Compound	Case	Method	Result
aqueous [Au(C3H4N2)(H2O)]⁺	linear, singlet, ligand bound by 1 ring N, protonated at ring N; ligand, in any protonation state: pyrazole	B3LYP-D4/C-PCM with no outer waters	O-H bond length of the most positive H 0.974 Å; zero-point energy 259.1 kJ/mol; coordination number of Au 2
[Pb(NH3)(OH)(H2O)2]+ in water	distorted seesaw, singlet	B3LYP-D4/C-PCM with no outer waters	O-H bond length of the most positive H 0.971 Å; zero-point energy 250.3 kJ/mol; coordination number of Pb 4
[RuF3(OH)2(H2O)]⁻ in aqueous solution	octahedral triplet, two unpaired electrons	B3LYP-D4/C-PCM with no outer waters	O-H bond length of the most positive H 0.973 Å; zero-point energy 152.9 kJ/mol; coordination number of Ru 6
aqueous [Fe(C2H7O7P2)(H2O)4]²⁺	octahedral, sextet, ligand bound by 2 phosphoryl O, protonated at alcohol O and phosphoryl O ×3; ligand, in any protonation state: 1-hydroxyethane-1,1-diphosphonate	B3LYP-D4/C-PCM with no outer waters	O-H bond length of the most positive H 0.976 Å; zero-point energy 577.0 kJ/mol; coordination number of Fe 6
[Ga(C4H2O4)(H2O)4]+ in water	octahedral, singlet, ligand bound by 2 carboxyl O; ligand, in any protonation state: maleate	B3LYP-D4/C-PCM with no outer waters	O-H bond length of the most positive H 0.974 Å; zero-point energy 424.4 kJ/mol; coordination number of Ga 6
[SnF(H2O)3]+ in water	distorted seesaw, singlet	B3LYP-D4/C-PCM with no outer waters	O-H bond length of the most positive H 0.974 Å; zero-point energy 193.7 kJ/mol; coordination number of Sn 4
aqueous [Cu(C3H4N2)(H2O)2]⁺	distorted T-shaped, singlet, ligand bound by 1 ring N, protonated at ring N; ligand, in any protonation state: imidazole	B3LYP-D4/C-PCM with no outer waters	O-H bond length of the most positive H 0.971 Å; zero-point energy 318.0 kJ/mol; coordination number of Cu 3
[Ru(OH)3(H2O)3]+ in water	octahedral triplet, two unpaired electrons	B3LYP-D4/C-PCM with no outer waters	O-H bond length of the most positive H 0.973 Å; zero-point energy 307.5 kJ/mol; coordination number of Ru 6
[In(C2H3N3)(OH)(H2O)4]2+ in water	octahedral, singlet, ligand bound by 1 ring N, protonated at ring N; ligand, in any protonation state: 1,2,3-triazole	B3LYP-D4/C-PCM with no outer waters	O-H bond length of the most positive H 0.973 Å; zero-point energy 452.9 kJ/mol; coordination number of In 6
[Fe(OH)2(H2O)3] dissolved in water	distorted trigonal bipyramidal, quintet	B3LYP-D4/C-PCM with no outer waters	O-H bond length of the most positive H 0.971 Å; zero-point energy 250.6 kJ/mol; coordination number of Fe 5
[MoF3(OH)(H2O)2]⁻ in aqueous solution	octahedrally coordinated, quartet spin state	B3LYP-D4/C-PCM with no outer waters	O-H bond length of the most positive H 0.972 Å; zero-point energy 173.5 kJ/mol; coordination number of Mo 6
[AsO2(HO2)(OH)]⁻ in aqueous solution	tetrahedral, singlet, ligand bound by 1 O, protonated at O; ligand, in any protonation state: peroxide	B3LYP-D4/C-PCM with no outer waters	O-H bond length of the most positive H 0.976 Å; zero-point energy 94.4 kJ/mol; coordination number of As 4